Ba6NiPd [P-31c], (10-11) surface, ending in Ba over Ba and Pd and, on the other side, ending in Ba over Ba and Ba by r2SCAN -> γ_avg 0.43 J m⁻², mean direction-averaged surface stress (tensile positive) 0.1 N/m
SrRhPt (001) surface [Imma, orthorhombic], terminated by 2 Pt over Sr and, on the other side, terminated by Sr over 2 Rh by r2SCAN -> γ_avg 1.46 J m⁻², mean direction-averaged surface stress (tensile positive) 1.7 N/m
La4Ga6O15 (100) surface [Ima2, orthorhombic], terminated by a half layer of O over GaO2 and, on the other side, terminated by a half layer of O over La2Ga2O5 by r2SCAN -> γ_avg 1.22 J m⁻², offset of occupied surface levels above the VB edge 0.35 eV, E_CBM − E_SS (lowest unoccupied surface state) 0.29 eV, mean direction-averaged surface stress (tensile positive) -0.4 N/m
La3IrAl3Si2 (11-20) surface [P-62m, hexagonal], terminated by 2 Al over IrSi2 and, on the other side, terminated by Al over 2 La by r2SCAN -> γ_avg 1.08 J m⁻², mean direction-averaged surface stress (tensile positive) 0.9 N/m
SrCu2GeSi (001) surface [I4mm, tetragonal], terminated by Sr over Si and, on the other side, terminated by Ge over 2 Cu by r2SCAN -> γ_avg 1.22 J m⁻², mean direction-averaged surface stress (tensile positive) 0.0 N/m
Ag2Ga2Se3S (110) surface [C2, monoclinic], terminated by S over Ga and, on the other side, terminated by Ag over Se by r2SCAN -> γ_avg 0.39 J m⁻², mean direction-averaged surface stress (tensile positive) -0.1 N/m
NdNi2Si2 (001) surface [I4/mmm, tetragonal], terminated by Nd over Si and, on the other side, terminated by Si over 2 Ni by r2SCAN -> γ_avg 1.68 J m⁻², mean direction-averaged surface stress (tensile positive) 0.7 N/m
NdCu4Al8 (101) surface [I4/mmm, tetragonal], terminated by Al over Cu2Al2 and, on the other side, terminated by Al over NdCu2Al2 by r2SCAN -> γ_avg 1.22 J m⁻², mean direction-averaged surface stress (tensile positive) 1.6 N/m
SrGaGe (0001) surface [P63/mmc, hexagonal], terminated by Ge over Ga and, on the other side, terminated by Sr over Ge by r2SCAN -> γ_avg 0.94 J m⁻², mean direction-averaged surface stress (tensile positive) 0.7 N/m
ZnGeAs2 (10-11) surface [R3m, rhombohedral], terminated by a half layer of Zn over As by r2SCAN -> γ_avg 0.78 J m⁻², mean direction-averaged surface stress (tensile positive) 1.1 N/m
Magnéli phase V5O9 (010) surface [P-1, triclinic], terminated by V over O and, on the other side, terminated by O over 2 O by r2SCAN -> γ_avg 1.27 J m⁻², mean direction-averaged surface stress (tensile positive) 0.1 N/m
EuIrAl4Si2 [P4/mmm], (100) surface, ending in EuIrAl2 over Al2Si2 and, on the other side, ending in Al2Si2 over EuIrAl2 by r2SCAN -> γ_avg 1.25 J m⁻², mean direction-averaged surface stress (tensile positive) 2.1 N/m